Simulation summary

[r²SCAN] monoclinic BiAl2BO6 (space group C2/c): 6s-projected electron count per Bi site in the occupied bands = 1.9, bismuth 6s band centre (filled states only, valence band top at zero) = -7.71 eV, 6p-projected electron count per Bi site in the occupied bands = 1.2, bismuth 6p band centre (filled states only, valence band top at zero) = -3.49 eV, 3p-projected electron count per Al site in the occupied bands = 0.7, aluminum 3p band centre (filled states only, valence band top at zero) = -3.87 eV
[r²SCAN] hexagonal Nb4InC2P (space group P-6m2): dNN(Nb–C) = 2.18 angstrom, dNN(Nb–P) = 2.55 angstrom, dNN(Nb–In) = 3.05 angstrom